* amorphous In-Zn mixed oxide with a molar In-to-Zn ratio of 1:2, O atom (bonded to 4 Zn; 3.17 Å from the defect) at an O vacancy (charge +2; the missing O was bonded to 1 In and 3 Zn; nearest metals Zn at 2.3 Å, In at 2.4 Å, Zn at 2.8 Å, Zn at 2.9 Å and Zn at 3.0 Å): r2SCAN (remark: such values missed their lab check; a learned potential made the glass) oxygen-17 quadrupolar coupling C_Q 4.95 MHz, electric field gradient asymmetry parameter 0.46
* amorphous Ga-Zn oxide (Ga:Zn = 5:1), O atom (neighbours Ga at 1.82 Å (which has 4 O), Ga at 1.95 Å (4 O), Zn at 1.99 Å (4 O)), defect-free, quenched sample 6: r2SCAN ΔSCF (remark: not checked against measurements; a learned potential made the glass) O 1s core-level binding energy shift relative to the O average in the defect-free film -0.12 eV
* Cl_O in a-InGaZnO4 (cooling rate 3 K/ps), O site, defect-free cell: d(O–Ga) = 1.88 Å, d(O–Zn) = 2.02, 2.10 Å, d(O–In) = 2.29 Å: r2SCAN (remark: a learned potential made the glass; not checked against measurements; one site in one model; includes a lasting rearrangement of the glass) Fermi level, counted upwards from the conduction band minimum, at which the ion takes two electrons and parts into a neutral O vacancy and a distant ion (charge +1) 0.79 eV
* fluorinated wurtzite ZnO(10-10), with 11.9 F per nm², F atom (in ClF; bonded to Cl) of reacted ClF3 (split into ClF2 (on O and Zn) and F (on Zn)), coverage 0.75 per nm²: PBEsol ΔSCF on r2SCAN+rVV10 geometries (remark: its lab check passed, but had no case like this; the surface is metastable, as it has a lower form; other products may be lower; less sure, as electrons probably drifted into a level that the hole pulls down) F 1s core ionization energy (relative to the vacuum level of the surface with no adsorbate, calibrated using one experimental peak) 692.48 eV
* monoclinic hafnium oxide (P2_1/c), Y_Hf–v_O pair, 3-fold Hf-coordinated O site, mean distance 2.08 Å, total magnetic moment 0 μB for q = -1 and 1 μB for q = -2: r2SCAN (remark: the pair isn't bound at some charges; one charge would lose its carrier to a band; such barriers missed their lab check, and real ones can be far lower) height of the crossing point above the initial-state minimum in the configuration coordinate diagram, electron capture at q = -1 0.25 eV
* reaction CN* → C* + N* on Al/Co-terminated CoAl(110) precovered with 4.4 N per nm², slab cell with a surface area of 0.91 nm²: harmonic transition-state theory on r2SCAN+rVV10//rev-vdW-DF2 (remark: the same calculation in rev-vdW-DF2 missed its lab check on clean surfaces' barriers; the surface itself rearranges; the energy of spin polarization is rev-vdW-DF2's; the slab's lower magnetic state isn't used) lg(k_fwd/s⁻¹) at 200 °C -13.1, lg(k_fwd/s⁻¹) at 300 °C -8.5, lg(k_fwd/s⁻¹) at 400 °C -5.3
* amorphous In-Ga oxide (In:Ga = 3:1), O atom (of those within 4 Å) whose 1s level changes most at interstitial H (charge -1): LAK on r2SCAN geometries (remark: such values missed their lab check; a learned potential made the glass; some sites may ionize in a larger cell; some sites aren't minima in HSE06; some sites include a lasting rearrangement of the glass; most sites probably have a lower form) site-averaged magnitude of C_Q for ¹⁷O coordinated to 3 In and 1 Ga (3 sites) 2.82 MHz, mean ¹⁷O abs(C_Q), 8 sites bonded to 4 In 2.43 MHz, site-averaged magnitude of C_Q for ¹⁷O coordinated to 1 In and 2 Ga (3 sites) 5.28 MHz
* orthorhombic (Pca2_1) Hf0.5Zr0.5O2(001) ferroelectric capacitor with Ti-terminated TiN(111) electrodes at zero bias, 8 cation planes, ordered alloy model, TiN in the rock-salt structure strained to fit the film, abrupt interfaces with a single polar domain, P counted from cubic fluorite, top-interface first electrode plane with its metal swapped for Mo, polarized toward the top interface: RPBE on r2SCAN+rVV10 geometries (remark: not checked against measurements) out-of-plane electric field E_film (negative if opposed to the polarization P) 5.2 MV/cm
* α-alumina, Cl_O–Zr_Al pair, charge +1, spin 1/2, about C1 symmetry, nucleus: Cl with 3 Al at 2.13 to 2.27 Å and 1 Zr at 2.39 Å, part of the defect, 2.39 Å from the atom with the most spin: DD-PBE0 on HSE06 geometries ³⁵Cl NQCC 14.6 MHz, N↑ − N↓ in the atom's Voronoi cell 0.044 electrons
* neutral complex [Zr(C8H4O4)(OH)2(H2O)3] in water, capped octahedral, singlet, ligand bound by 2 carboxyl O; ligand, in any protonation state: phthalate: ωB97M-V/SMD//B3LYP-D4 with 12 explicit outer waters total IAO charge of the explicit outer hydration shell 0.02 e
* V_O + NH complex near the a-SiO2/a-InGaZnO4 interface, in the amorphous SiO2, 0.3 Å away from interface 1: r2SCAN (remark: one site in one model; the passivant doesn't stay bonded at the defect; not checked against measurements) binding energy (positive if bound) relative to a free NH radical, charge +1 before and after 5.46 eV
* β2 phase of the otherwise clean GaAs(001)-(2×4) surface, reaction AsH3(g) + CH3* → AsH2* + CH4(g) (exchange with a surface group; the molecule's H atom bonds to the surface group's C atom, and the rest of the molecule stays on the surface) at a surface Ga atom at the trench's edge, neighbouring As capped by H, 2.55 nm² simulation cell: r2SCAN+rVV10 (remark: not checked against measurements) forward reaction barrier from the adsorbed state 1.19 eV, ETS relative to separated reactants 0.54 eV, energetic span of the reaction path, desorption included (largest rise from any state to a later one) 1.19 eV
* Hg-doped GaSb (F-43m, 5.5×10²⁰ cm⁻³, 3.12% of Ga sites substituted), ordered neutral dopants, r2SCAN+rVV10 lattice parameters of the pristine host, spin-orbit coupling neglected: r2SCAN (remark: not checked against measurements) position of the L conduction-band minimum relative to Ec before doping 0.194 eV, L-valley energy shift with respect to the CB edge due to doping 0.000 eV, energy of the conduction-band valley 0.81 of the way from the zone centre to X in the undoped crystal, measured from the conduction-band edge 0.557 eV, energy shift upon doping of the conduction valley at 0.81 of the Γ–X distance, measured from the band edge 0.004 eV
* Si–Ge bond cleavage in SiH2(GeH3)-GeH3 (a cluster model of SiGe) by OH⁻ in aqueous solution, no additional explicit waters, 1 M etchant, associative pathway: PBE0-D3(BJ)/SMD//B3LYP-D4 (remark: this method missed its lab check; the change with temperature is unreliable; with so few waters the barrier may be far off; ωB97M-V's barriers for Ge and SiGe are far above those from measured etch rates) log10 of the pseudo-first-order Eyring rate constant per bond in s⁻¹ at 80 °C and 1 mol/L etchant 7.5
* elementary step CCCHCCF2* → CCCHCCF* + F* on the Al/Cu-terminated θ-CuAl2(101) surface: harmonic transition-state theory on r2SCAN+rVV10//rev-vdW-DF2 (remark: the same calculation in rev-vdW-DF2 missed its lab check on barriers; the saddle has no imaginary mode on a rigid slab) lg(k_fwd/s⁻¹) at 200 °C 6.9, lg(k_fwd/s⁻¹) at 300 °C 7.8, lg(k_fwd/s⁻¹) at 400 °C 8.5, lg(k_rev/s⁻¹) at 300 °C, site-normalised, unit coverages -7.3
* gas-phase oxygen transfer Rh(hfac)(CO)2 + N2O → RhO(hfac)(CO)2 + N2, hfac: hexafluoroacetylacetonate: ωB97M-V//ωB97X-D3(BJ) (remark: this method missed its lab check on activation energies; a far lower saddle may exist) activation enthalpy ΔH‡ at 298 K for the triplet pathway from isolated reactants 215.1 kJ mol⁻¹
* Ce-substituted ZnO (P63mc, Zn-site dopant fraction 2.08%, dopant density 8.8×10²⁰ cm⁻³), supercell with periodic neutral dopants, lattice constants from r2SCAN for the undoped host, m site, no spin-orbit: LAK on r2SCAN geometries (remark: the same calculation in HSE06 missed its lab check; another form is close in energy, and other methods may prefer it; the relaxation didn't fully converge) calculated energy gap change due to doping, between the band edges of host character 0.060 eV
* BF on Rh(100): rev-vdW-DF2 (remark: this method missed its lab check) ΔE_form with BH3, HF and H2 gases as the energy reference -3.41 eV
* tetragonal titanium dioxide (TiO2) (P4_2/mnm), rutile-type, [010] shear of (001) planes, otherwise stress-free: r2SCAN (remark: past the first instability in r2SCAN) min. phonon freq. (3.5% shear strain, small-supercell q-points, excl. Γ acoustic modes, imaginary if < 0) -1.69 THz, min. phonon freq. (7% shear strain, small-supercell q-points, excl. Γ acoustic modes, imaginary if < 0) -3.57 THz, min. phonon freq. (14% shear strain, small-supercell q-points, excl. Γ acoustic modes, imaginary if < 0) -6.01 THz, min. phonon freq. (21% shear strain, small-supercell q-points, excl. Γ acoustic modes, imaginary if < 0) -8.58 THz, min. phonon freq. (31.5% shear strain, small-supercell q-points, excl. Γ acoustic modes, imaginary if < 0) -12.37 THz
* β-silicon nitride, Hf_Si–Hf_Si pair, q = -2: r2SCAN net atomic charge from Bader analysis for one N atom 1.3 Å from the center of the defect -1.92 e, net atomic charge from Bader analysis for one Si atom 2.3 Å from the center of the defect 2.29 e, net atomic charge from Bader analysis for one N atom 2.6 Å from the center of the defect -2.16 e, net Bader charge of one nitrogen atom located 2.7 Å from the center of the defect, for the lower-valued of 2 kinds of site there -2.20 e, Bader charge of one N atom 2.7 Å from the defect center (higher value of the 2 types at that distance) -2.12 e, net atomic charge from Bader analysis for one Si atom 2.9 Å from the center of the defect 3.08 e
* 4H-silicon carbide, C_Si–Sc_Si pair, 4H polytype, charge 0, spin 1/2, on the hexagonal site of Si and the quasi-cubic site of Si, about Cs symmetry, nucleus: C with 4 Si at 1.88 Å, 2.9 Å from the atom with the most spin, mean of 2 alike: r2SCAN on HSE06 geometries (remark: in a test radical the isotropic part was over 25% off the all-electron value) carbon-13 contact hyperfine coupling 21.3 MHz, ¹³C anisotropic hyperfine parameter b (A∥ = a + 2b) 5.31 MHz
* polar orthorhombic (Pca21) Hf0.5Zr0.5O2 with Ce on 12.5% of the cation sites, (111) film, -2% biaxial strain, Hf14Zr14Ce4O64 SQS cell, homogeneous polarization switching via the tetragonal phase: LDA (remark: the same calculation in r2SCAN+rVV10 missed its lab check; real films switch at far lower fields) Ec (intrinsic, max. path slope, forward) 8.1 MV/cm, backward intrinsic coercive field (maximum-slope estimate from the switching path) 6.3 MV/cm
* antipolar orthorhombic (Pbca) ZrO2 doped with 6.25 cat.% Lu, charge-compensated by oxygen vacancies on 1.56% of the O sites, εxx = εyy = -2% referred to the polar phase's (001) plane, this phase's own lowest-energy orientation, one SQS realization, Zr30Lu2O63: r2SCAN+rVV10 (remark: not checked against measurements) min(apc, bpc, cpc) 4.970 Å, median of the three pseudocubic lattice parameters 5.169 Å, long-axis lattice parameter of the pseudocubic cell 5.277 Å
* uncovered (0001) face of cobalt, surface Co atom (bonded to 9 Co, and to C of the adsorbate; 0.1 Å above the adsorbate-free surface's top heavy atom; one of 3 alike) beside the adsorbed product of the step GaMe3 → GaMe2* + Me*, at a coverage of 1.19/nm²: PBEsol ΔSCF on r2SCAN+rVV10 geometries (remark: its lab check passed, but had no case like this; its calibration, in a metal, may not carry over; the product may have lower forms; about the mean of a spin-split line) Co 2p3/2 BE (vs. EF, one-point calibration to experiment) 778.20 eV